Crystal & Symmetry & Case & Functional & Remark & Result \\
\hline
Zn$_2$Au$_2$YMg(11$\bar{2}$0) & P$\bar{3}$m1 & 4.4 Å film & HSE06 & - & density of states within about 0.2 eV of the Fermi level 0.563 states/eV per atom \\
Hf3Ni2Si4 & C2/m & (110) surface, 10.7 Å film & HISS+SOC & - & density of states within about 0.2 eV of the Fermi level 0.226 states/eV per atom \\
SnCoTcTi & F$\bar{4}$3m & - & AM05 & - & density of states within about 0.2 eV of the Fermi level 0.248 states/eV per atom; mean Fermi velocity 2.007 10⁵ m/s \\
Al$_4$PtRh$_3$ & P4/mmm & - & rMS-RPBEl & - & density of states within about 0.2 eV of the Fermi level 0.304 states/eV per atom \\
Al$_5$Ni$_2$Nb(100) & I4/mmm & 3.9 Å film & EV93 & - & density of states within about 0.2 eV of the Fermi level 0.559 states/eV per atom \\
Hf$_2$MgS$_4$(001) & C2/m & 16.4 Å film & HSE12s & - & density of states within about 0.2 eV of the Fermi level 0.188 states/eV per atom \\
AlZnBaSi$_2$(100) & I$\bar{4}$m2 & 8.9 Å film & HSEsol & - & density of states within about 0.2 eV of the Fermi level 0.182 states/eV per atom \\
FeNiGe & P63/mmc & - & PBEsol & not the ground state & density of states within about 0.2 eV of the Fermi level 1.040 states/eV per atom; spin polarisation near the Fermi level -53.51 %; largest spin moment on one atom 2.096 μB \\